compound & space group & system & theory & remark & result \\
\hline
rhombohedral potassium metaniobate & - & -4.5% biaxial strain in the (11-20) plane, other dimensions held & LDA & - & mean electron effective mass 0.38 electron masses \\
NaInBiH & P6_3mc, hexagonal & - & PET-MAD-S 1.6 (machine-learned potential) & - & shear modulus (Hill average) 13.95 GPa; Young's modulus (Hill average) 35.30 GPa; elastic constant C11 59.27 GPa; elastic constant C12 22.66 GPa; elastic constant C13 13.14 GPa; elastic constant C33 28.22 GPa \\
Ta4Co5 & I4/mmm, tetragonal & - & GGA-PBEsol & - & volume 13.2 Å³ per atom \\
CdNiOS & P4/nmm & - & v2-sregTM & - & reflectance at 589 nm 30.89 %; refractive index at 589 nm 2.033; extinction coefficient at 589 nm 1.603; refractive index at 193 nm 1.843; extinction coefficient at 193 nm 1.482 \\
HfTi2VO8 & C222, orthorhombic & -0.8% biaxial strain in the (100) plane & r²SCAN & - & largest spin moment on one atom 0.935 μB; energy relative to the unstrained cell 1.142 meV/atom; mean in-plane stress, positive in tension -1.730 GPa \\
ZrCuSi & P6_3/mmc, hexagonal & - & OFR2 & - & theoretical band gap 0.00 eV \\
NbNiPt & Pma2 & - & GGA-PBEsol & - & lowest optical phonon at the zone centre (negative if imaginary) -38.72 cm⁻¹ \\
BaAgSbO4 & P-42c, tetragonal & - & HSE & - & onset of strong absorption (10 per μm) 4.320 eV; reflectance at 589 nm 7.448 %; refractive index at 589 nm 1.751; extinction coefficient at 589 nm 0.000; refractive index at 193 nm 1.918; extinction coefficient at 193 nm 0.512 \\
MgHfCo2 & Fm-3m, cubic & - & WC & - & density of states within about 0.2 eV of the Fermi level 0.364 states/eV per atom; mean Fermi velocity 3.346 10⁵ m/s \\
SrZrO3 & Cmcm & at 7.5 GPa & r²SCAN & - & mean electron effective mass 0.62 electron masses \\
Cu2Al3 & P-3m1, trigonal & +1.6% biaxial strain in the (10-10) plane, other dimensions held & r²SCAN & - & density of states within about 0.2 eV of the Fermi level 0.237 states/eV per atom; energy relative to the unstrained cell 6.157 meV/atom; mean in-plane stress, positive in tension 4.205 GPa \\
MoMn2B4 & Immm, orthorhombic & - & optB86b-vdW & - & theoretical band gap 0.00 eV \\
Ca2LaInS4 & Cmmm, orthorhombic & - & TM & doubtful: it includes the strain energy of another functional's geometry & energy relative to the P2/m order -5.341 meV/atom \\
C4Br4S3 & P-1, triclinic & - & PET-MAD-S 1.6+D3(BJ) (machine-learned potential) & - & shear modulus (Hill average) 4.67 GPa; Young's modulus (Hill average) 12.11 GPa; Poisson's ratio (Hill average) 0.297 \\
CeHI2 & R3m, rhombohedral & - & rVV10 & - & formation energy -1.45 eV per atom \\
In6PAs5 & C222, orthorhombic & +1% biaxial strain in the (100) plane & r²SCAN & doubtful: the gap is so narrow that the bands may be crossed or inverted & theoretical smallest direct gap 0.111 eV \\
ordered Ta0.4Nb0.6 & I4/mmm, tetragonal & - & mBEEF & - & volume 17.4 Å³ per atom \\
ordered Ta0.5Nb0.5N & Imm2, orthorhombic & -3% biaxial strain in the (001) plane, other dimensions held & PET-OMAD-S+D3(BJ) (machine-learned potential) & - & energy relative to the unstrained cell 55.02 meV/atom; mean in-plane stress, positive in tension -30.27 GPa \\
AuRuNiSi3 & Pm, monoclinic & - & MACE-MPA-0 (machine-learned potential) & - & volume 13.8 Å³ per atom \\
1T-niobium(IV) telluride & - & -0.8% uniaxial strain along [11-20] & TASK & - & density of states within about 0.2 eV of the Fermi level 0.580 states/eV per atom; mean Fermi velocity 4.891 10⁵ m/s \\
B2Al4As5P & P3m1, trigonal & - & LC-ωPBE & - & theoretical smallest direct gap 6.076 eV \\
Sr2LuNbO6 & C2/m, monoclinic & - & MACE-MPA-0 (machine-learned potential) & - & shear modulus (Hill average) 71.69 GPa; Young's modulus (Hill average) 183.1 GPa; Poisson's ratio (Hill average) 0.277; longitudinal speed of sound in a polycrystal 6.067 km/s; transverse speed of sound in a polycrystal 3.371 km/s; elastic Debye temperature 461.7 K \\
CoRh & P4/nmm & - & PBEsol+DMFT & - & largest lasting moment of a d shell in the paramagnet 0.865 μB; largest instantaneous moment of a d shell 1.674 μB; mass enhancement of the quasiparticles 2.117 \\
MgNiO2 & Pmmm & - & rigid-ion Morse (force field) & - & volume 9.4 Å³ per atom \\